Within PBE, PtSeTe (11-20) [No. 156] (9.8 Å slab) is found to have an E_vac − EF of 4.70 eV.

Within PBEsol, the neutral Cu interstitial (Cu(i)) in CdO [No. 44] (biaxially strained by -1% in the (110) plane, supercell of 32 atoms, oxygen-rich) is found to have a formation energy of 1.08 eV.

Ga2Al3As4Sb [No. 160] was studied in PET-OMAD-S (machine-learned potential), where its volume equals 24.0 A^3/atom.

Within PBE+D3(BJ), a neutral F vacancy in Mg3NF3 [Pm-3m] (28-atom cell, from the pure elements) (remark: doubtful: it includes the strain energy of another functional's geometry) is found to have a formation energy of 6.60 eV.